Computed values

| Compound | Symmetry | System | Theory | Result | measured |
|---|---|---|---|---|---|
| VZr6Te2 | #189 | - | r²SCAN | length of lattice vector a 7.799 angstrom; unit cell dimension c 3.707 angstrom | - |
| Cu2RbCs3P2 | #6 | - | HSE06 | length of lattice vector a 6.383 angstrom; b-axis lattice constant 6.309 angstrom; unit cell dimension c 6.945 angstrom | - |
| YLiPo2 | #166 | - | r²SCAN | length of lattice vector a 4.450 angstrom; unit cell dimension c 21.82 angstrom | - |
| Al5Ga2N7 | #160 | - | r²SCAN | length of lattice vector a 3.116 angstrom; unit cell dimension c 53.45 angstrom | - |
| ZnHg2Mg3Te6 | #156 | - | r²SCAN | length of lattice vector a 4.557 angstrom; unit cell dimension c 22.33 angstrom | - |
| Ni2Ta9S6 | #189 | selenium substituting for sulfur (4-fold site), 5.56% Se doping | r²SCAN | length of lattice vector a 10.15 angstrom; unit cell dimension c 3.387 angstrom; mean dopant–neighbour distance over the 4 closest atoms 2.580 angstrom; atomic volume change ΔΩ/Ω_0 0.241 % | - |
| La4GeAs2 | #122 | aluminum substituting for arsenic, site fraction 1/8 | r²SCAN | length of lattice vector a 9.317 angstrom; unit cell dimension c 9.310 angstrom; mean dopant–neighbour distance over the 8 closest atoms 3.276 angstrom; atomic volume change ΔΩ/Ω_0 1.107 % | - |
| IrBaO5 | #2 | ruthenium substituting for iridium, site fraction 1/4 | r²SCAN | length of lattice vector a 4.845 angstrom; b-axis lattice constant 5.979 angstrom; unit cell dimension c 6.877 angstrom; mean dopant–neighbour distance over the 6 closest atoms 1.879 angstrom; atomic volume change ΔΩ/Ω_0 0.163 % | - |
| Sr5O4 | #87 | calcium substituting for strontium (5-fold site), site fraction 1/20 | r²SCAN | length of lattice vector a 8.300 angstrom; unit cell dimension c 5.214 angstrom; mean dopant–neighbour distance over the 5 closest atoms 2.510 angstrom; atomic volume change ΔΩ/Ω_0 -1.027 % | - |
| chalcopyrite ZnSiAs2 | - | - | r²SCAN | length of lattice vector a 5.611 angstrom; unit cell dimension c 10.91 angstrom | a = 5.61, c = 10.88 Å (chalcopyrite, 298 K) |
| Hf3Ni4Si4 | Immm | - | r²SCAN | length of lattice vector a 3.826 angstrom; b-axis lattice constant 6.332 angstrom; unit cell dimension c 12.56 angstrom | - |
| GaMn2 | #69 | - | r²SCAN | length of lattice vector a 5.286 angstrom; b-axis lattice constant 5.280 angstrom; unit cell dimension c 13.40 angstrom; volumetric mass density 6.379 g cm⁻³; mean NN distance 2.592 angstrom; average nearest-neighbor distance around Ga (CN = 9) 2.642 angstrom | - |
| WZrPdSe6 | - | two-dimensional crystal | r²SCAN | length of lattice vector a 3.417 angstrom; b-axis lattice constant 19.16 angstrom; geometric thickness (center to center of the outermost atoms) 3.897 angstrom | - |
| PbSn2HgTe4 | P2/m | - | r²SCAN | length of lattice vector a 7.790 angstrom; b-axis lattice constant 4.470 angstrom; unit cell dimension c 7.816 angstrom; conventional unit-cell parameter β 110.3 degrees | - |
| Sn3Ag12Au | #38 | gallium substituting for tin (site 1 of 2), site fraction 1/6 | r²SCAN | length of lattice vector a 4.792 angstrom; b-axis lattice constant 11.90 angstrom; unit cell dimension c 10.21 angstrom; mean dopant–neighbour distance over the 12 closest atoms 2.907 angstrom; atomic volume change ΔΩ/Ω_0 -1.282 % | - |
| Sb2S2Se | #12 | chlorine substituting for sulfur (3-fold site), site fraction 1/12 | r²SCAN+D3(BJ) | length of lattice vector a 14.53 angstrom; b-axis lattice constant 3.885 angstrom; unit cell dimension c 9.602 angstrom; mean dopant–neighbour distance over the 3 closest atoms 2.895 angstrom; atomic volume change ΔΩ/Ω_0 1.352 % | - |